decomposition of surface-bound CO2 to surface-bound CO and oxygen adatom on Ru(0001) / harmonic transition-state theory on optB88-vdW//rev-vdW-DF2 (remark: the same calculation in rev-vdW-DF2 missed its lab check on barriers) / log10(kf/s⁻¹) at 200 °C: 11.2 / log10(kf/s⁻¹) at 300 °C: 11.6 / log10(kf/s⁻¹) at 400 °C: 11.9 / log10 of the reverse rate constant in s⁻¹ at 300 °C, per site at unit coverages: -1.9 / log10 of the reactive sticking coefficient at 300 °C: -0.7
reaction MoH(Cp)* → Mo(Cp)* + H* on Mo(111) / harmonic transition-state theory on RPBE//rev-vdW-DF2 / log10(kf/s⁻¹) at 200 °C: 11.9 / log10(kf/s⁻¹) at 300 °C: 12.2 / log10(kf/s⁻¹) at 400 °C: 12.3 / log10 of the reverse rate constant in s⁻¹ at 300 °C, per site at unit coverages: 10.0
surface step RhCl(CO)2* + H* → Rh(CO)2* + HCl* on the (211) face of rhodium / harmonic transition-state theory on r2SCAN+rVV10//rev-vdW-DF2 (remark: the same calculation in rev-vdW-DF2 missed its lab check on barriers; probably too high; no saddle, and the path may rise further; the slab's lower magnetic state isn't used; a reactant or product has no intact minimum) / log10 of the forward rate constant in site⁻¹ s⁻¹ at 200 °C and unit coverages: -8.7 / log10 of the forward rate constant in site⁻¹ s⁻¹ at 300 °C and unit coverages: -4.6 / log10 of the forward rate constant in site⁻¹ s⁻¹ at 400 °C and unit coverages: -1.8
the reaction SiH2F2* → SiHF2* + H* on Si-terminated C49-TiSi2(021) (axes a < c < b) / harmonic transition-state theory on rev-vdW-DF2 (remark: this method missed its lab check on barriers) / log10(kf/s⁻¹) at 200 °C: 12.2 / log10(kf/s⁻¹) at 300 °C: 12.2 / log10(kf/s⁻¹) at 400 °C: 12.3 / log10 of the reverse rate constant in s⁻¹ at 300 °C, per site at unit coverages: 4.8 / log10 of the reactive sticking coefficient at 300 °C: -2.1
CH3C(CH2)CCH* → CH2C(CH2)CCH* + H* step on ruthenium/silicon-terminated CsCl-type RuSi(110) / harmonic transition-state theory on r2SCAN+rVV10//rev-vdW-DF2 (remark: the same calculation in rev-vdW-DF2 missed its lab check on barriers) / log10(kf/s⁻¹) at 200 °C: 0.2 / log10(kf/s⁻¹) at 300 °C: 2.5 / log10(kf/s⁻¹) at 400 °C: 4.1 / log10 of the reverse rate constant in s⁻¹ at 300 °C, per site at unit coverages: 8.8 / log10 of the reactive sticking coefficient at 300 °C: 0.0
decomposition of surface-bound CH2NHC to surface-bound CHNHC and hydrogen adatom on Ir(111) / harmonic transition-state theory on optB88-vdW//rev-vdW-DF2 (remark: the same calculation in rev-vdW-DF2 missed its lab check on barriers) / log10(kf/s⁻¹) at 200 °C: 6.2 / log10(kf/s⁻¹) at 300 °C: 7.5 / log10(kf/s⁻¹) at 400 °C: 8.4 / log10 of the reverse rate constant in s⁻¹ at 300 °C, per site at unit coverages: 7.1
surface reaction AlH(CH3)2F* + TiF3* → Ti(CH3)F3* + AlH(CH3)F* on the Al-terminated γ-TiAl(110) surface / harmonic transition-state theory on r2SCAN+rVV10//rev-vdW-DF2 (remark: the same calculation in rev-vdW-DF2 missed its lab check on barriers; the energy of spin polarization is rev-vdW-DF2's; the barrier may be too low, as DFT didn't follow the whole path; the slab's lower magnetic state isn't used) / log10 of the forward rate constant in site⁻¹ s⁻¹ at 200 °C and unit coverages: 8.6 / log10 of the forward rate constant in site⁻¹ s⁻¹ at 300 °C and unit coverages: 8.9 / log10 of the forward rate constant in site⁻¹ s⁻¹ at 400 °C and unit coverages: 9.2